DFT results

Ni4InGe (P-6m2) was studied in PET-OMat-S (machine-learned potential), where its Voigt–Reuss–Hill shear modulus equals 32.14 GPa, its Young's modulus (Voigt–Reuss–Hill average) equals 90.28 GPa, its elastic constant C11 equals 232.6 GPa, its elastic constant C12 equals 179.2 GPa, its elastic constant C13 equals 79.34 GPa and its elastic constant C33 equals 281.1 GPa. orthorhombic O₆PbSc₂Sn (Pmn2₁) was studied in MACE-MPA-0 (machine-learned potential), where its Voigt–Reuss–Hill shear modulus equals 61.50 GPa and its Young's modulus (Voigt–Reuss–Hill average) equals 160.9 GPa.